Calculated properties

We ran r²SCAN with the gap of HSE06, with independent particles on GaZrNbO6 (I-4) (gap: HSE06, wavelength: 193, period: 100, width: 30, height: 150) and found that its film n at 193 nm is 2.39 and its Im(ñ) of the film at 193 nm is 1.22.
We ran r²SCAN on Ti6Fe6H (P4/mmm) and found that its bulk elastic modulus is 114 GPa.
When Te3S (P3121) (temperature: 600, bands: hse06, carriers: electrons, doping: 19) is calculated with phonons at Γ and the response to a field (r²SCAN+rVV10), the total (electronic + ionic) dielectric constant passed to AMSET is 23.8 and the effective polar-optical-phonon (POP) energy is 13 meV.
When TlVTeO6 (Cc) is calculated with r²SCAN+U, the net spin moment is 0.00 μ_B/atom.
When La2Ge2Te (R-3m) is calculated with GGA-PBEsol, the ΔH_f is -1.12 eV/atom.
We ran r²SCAN+rVV10, for the best-conducting or the mean polarisation on InSn4Sb7 (P3m1) (remark: above a zero of ε1 at 0.40 eV that is too damped to count) and found that its ħω_p of the lowest plasmon (most conductive polarisation or polarisation average) is 14.59 eV.
When zinc blende mercury selenide (F-43m) is calculated with r²SCAN+D4, the net spin moment is 0.00 μ_B/atom.
We ran r²SCAN on Na2In2Bi2Sb5As (Pmn21) and found that its phonon thermal conductivity κ_ph in the direction where it is highest, from the Boltzmann equation with r2SCAN at 300 K is 1.44 W/m·K.